* La$_9$Co$_2$Sn$_3$ (P$\bar{3}$m1), neutral La monovacancy (V$_\text{La}$) (13-fold site), 28-atom cell: GGA-PBEsol DOS within ~0.4 eV of E$_F$ 0.852 states/eV per atom
* ScNi4Ga (F-43m), neutral Ni vacancy, 24-atom cell: LDA DOS within ~0.4 eV of E$_F$ 0.794 states/eV per atom
* V$_5$W$_3$ (Cmmm): HSE DOS within ~0.4 eV of E$_F$ 0.841 states/eV per atom, polycrystalline shear modulus in the Voigt-Reuss-Hill approximation 66.40 GPa, VRH-averaged elastic modulus E 183.0 GPa, isotropic Poisson ratio (VRH) 0.378, polycrystalline longitudinal sound velocity 5.341 km/s, v$_t$ (polycrystal) 2.366 km/s
* V$_2$Pd$_5$ (C2/c): HSE DOS within ~0.4 eV of E$_F$ 0.464 states/eV per atom, spin polarisation in the vicinity of the Fermi level 18.38 %, maximum local spin moment 1.963 Bohr magnetons
* La$_4$NP$_2$Bi (Cmcm), neutral La monovacancy (V$_\text{La}$) (next to 2 N), 32-atom cell: r2SCAN+SOC DOS within ~0.4 eV of E$_F$ 0.195 states/eV per atom
* CuInSn$_2$ (P4/mmm), Ga-for-In substitution (Ga$_\text{In}$), 12.5% Ga: r²SCAN (remark: doubtful: the k-mesh, or the interpolation on it, may be too coarse) DOS within ~0.4 eV of E$_F$ 0.364 states/eV per atom
* Au₄SnSiSb₂ (Imma): r2SCAN-L DOS within ~0.4 eV of E$_F$ 0.413 states/eV per atom
* Sn$_4$Ge$_3$ (P1), neutral Ge monovacancy (V$_\text{Ge}$) (site 5 of 6), 28-atom cell: BEEF-vdW DOS within ~0.4 eV of E$_F$ 0.281 states/eV per atom
* ScMo2Al4 (I4/mmm): SCAN DOS within ~0.4 eV of E$_F$ 0.454 states/eV per atom
* Hf$_6$C$_5$ (R$\bar{3}$m), neutral Hf monovacancy (V$_\text{Hf}$) (site 2 of 3), 33-atom cell: GAM DOS within ~0.4 eV of E$_F$ 0.323 states/eV per atom
* La$_2$Rh$_3$Au (R$\bar{3}$m), neutral Au monovacancy (V$_\text{Au}$), 24-atom cell: GGA-PBEsol DOS within ~0.4 eV of E$_F$ 0.704 states/eV per atom
* Na$_4$TcO$_5$ (I4), neutral Na monovacancy (V$_\text{Na}$), 30-atom cell: GGA-PBEsol DOS within ~0.4 eV of E$_F$ 0.460 states/eV per atom